Computed values

r2SCAN with HSE06 band edges predicts that H at an interstitial site (Hᵢ) in orthorhombic Cd₂SiAs₄ [Pnma] (in the growth that favours it most) has a formation energy (E_F = E_g/2) of 1.39 eV.

r2SCAN with HSE06 band edges gives an Al-on-Ga antisite defect (Al_{Ga}) in triclinic ordered Ga₀.₅Al₁.₅O₃ [P-1] (in the growth that favours it most) a formation energy (E_F = E_g/2) of -0.02 eV.

r2SCAN with HSE06 band edges gives F on S's site in IrSbS [Pbca] (in the growth that favours it most) (remark: further charges may be stable) a formation energy (E_F = E_g/2) of 1.70 eV.

r2SCAN+rVV10 with HSE06 band edges predicts that H at an interstitial site (Hᵢ) in β-vanadium pentoxide (in equilibrium with the phases into which the crystal would decompose) (remark: further charges may be stable) has a formation energy (E_F = E_g/2) of -0.61 eV.